Computed values

Calculations on lanthanum copper oxytelluride (P4/nmm) with DD-r2SCANH with spin-orbit coupling yield an Eg^dir − Eg (DD-r2SCANH) of 0.00 eV. With DD-r2SCANH, we obtain for β-calcium metaphosphate an Eg^dir − Eg (DD-r2SCANH) of 0.02 eV. Calculations on Al4Sb3As (P-43m) with DD-r2SCANH with spin-orbit coupling yield an Eg^dir − Eg (DD-r2SCANH) of 0.15 eV. Calculations on Be2Si2As3P (C2) with DD-r2SCANH with spin-orbit coupling yield an Eg^dir − Eg (DD-r2SCANH) of 0.08 eV. With DD-r2SCANH, we obtain for Na2MgSi2O6 (Fdd2) an Eg^dir − Eg (DD-r2SCANH) of 0.00 eV. With DD-r2SCANH with spin-orbit coupling, we obtain for Sr2PbO4 (Pbam) an Eg^dir − Eg (DD-r2SCANH) of 0.21 eV. With DD-r2SCANH with spin-orbit coupling, we obtain for Ag2GeSeS2 (Cmc21) an Eg^dir − Eg (DD-r2SCANH) of 0.02 eV. Calculations on orthorhombic Y2Mo3O12 (Pbcn) with DD-r2SCANH with spin-orbit coupling yield an Eg^dir − Eg (DD-r2SCANH) of 0.06 eV. Calculations on Cs3GaSe3 (P21/c) with DD-r2SCANH with spin-orbit coupling yield an Eg^dir − Eg (DD-r2SCANH) of 0.10 eV. With DD-r2SCANH with spin-orbit coupling, we obtain for CaNb2O6 (Pbcn) an Eg^dir − Eg (DD-r2SCANH) of 0.08 eV. Calculations on Sr2La2O5 (Cmcm) with DD-r2SCANH with spin-orbit coupling yield an Eg^dir − Eg (DD-r2SCANH) of 0.09 eV. Calculations on LaMgAl3O7 (Cmm2) with DD-r2SCANH with spin-orbit coupling yield an Eg^dir − Eg (DD-r2SCANH) of 0.14 eV.